bare Cu(111), ordered monolayer of the alcohol C12H26O (R-OH → RO* + ½ H2, R = dodecyl), 3.64 molecules per nm², 1 per cell / rev-vdW-DF2 (remark: this kind of calculation missed its lab check) / monolayer thickness (top atom of the uncoated surface to top atom of the molecules, excluding H) 11.8 Å